DFT results

r²SCAN+U+rVV10 gives mercury chromium chloride (HgCrCl2) in C2/m, monoclinic a hole density-of-states effective mass of 3.3 m₀, a hole effective density of states (Nv) at room temperature of 1.5e+20 cm^-3 and an energy separation to the next valence band of the same spin of 0.17 eV.
r²SCAN+rVV10 gives YPS4 in P21/c, monoclinic a hole density-of-states effective mass of 2.4 m₀, a hole effective density of states (Nv) at room temperature of 9.6e+19 cm^-3 and an energy spacing of the two uppermost valence bands of 0.03 eV.
r²SCAN+rVV10 predicts that Ag3I2F in Cmcm has a hole density-of-states effective mass of 3.2 m₀, a hole effective density of states (Nv) at room temperature of 1.4e+20 cm^-3 and an energy spacing of the two uppermost valence bands of 0.11 eV.
r²SCAN+rVV10 predicts that AsSe2 in C2/m has a hole density-of-states effective mass of 1.9 m₀, a hole effective density of states (Nv) at room temperature of 6.7e+19 cm^-3 and an energy spacing of the two uppermost valence bands of 0.30 eV.
r²SCAN+rVV10 gives Zn2(BO3)(OH)·H2O in P1, triclinic a hole density-of-states effective mass of 4.6 m₀, a hole effective density of states (Nv) at room temperature of 2.4e+20 cm^-3 and an energy spacing of the two uppermost valence bands of 0.24 eV.
r²SCAN+rVV10 predicts that CaAgBr4 in P21/c has a hole density-of-states effective mass of 5.0 m₀, a hole effective density of states (Nv) at room temperature of 2.8e+20 cm^-3 and an energy separation to the next valence band of the same spin of 0.00 eV.
r²SCAN+rVV10 gives calcium cadmium bromide (Ca2CdBr6) in C2/m, monoclinic a hole density-of-states effective mass of 2.3 m₀, a hole effective density of states (Nv) at room temperature of 8.5e+19 cm^-3 and an energy spacing of the two uppermost valence bands of 0.04 eV.
r²SCAN+rVV10 predicts that C7H12AgNO3S in C2, monoclinic has a hole density-of-states effective mass of 4.6 m₀, a hole effective density of states (Nv) at room temperature of 2.5e+20 cm^-3 and an energy spacing of the two uppermost valence bands of 0.18 eV.
r²SCAN+rVV10 predicts that C3H3AgN2O3S in P21/c, monoclinic has a hole density-of-states effective mass of 15 m₀, a hole effective density of states (Nv) at room temperature of 1.4e+21 cm^-3 and an energy spacing of the two uppermost valence bands of 0.00 eV.
r²SCAN+rVV10 predicts that TiTl2I4Cl2 in C2/m, monoclinic has a hole density-of-states effective mass of 2.2 m₀, a hole effective density of states (Nv) at room temperature of 8.4e+19 cm^-3 and an energy spacing of the two uppermost valence bands of 0.21 eV.
r²SCAN+rVV10 gives HfTeSe4 in C2/m a hole density-of-states effective mass of 0.27 m₀, a hole effective density of states (Nv) at room temperature of 3.5e+18 cm^-3 and an energy spacing of the two uppermost valence bands of 0.82 eV.
r²SCAN+rVV10 predicts that GeSb in C2/m, monoclinic has a hole density-of-states effective mass of 0.63 m₀, a hole effective density of states (Nv) at room temperature of 1.3e+19 cm^-3 and an energy spacing of the two uppermost valence bands of 0.27 eV.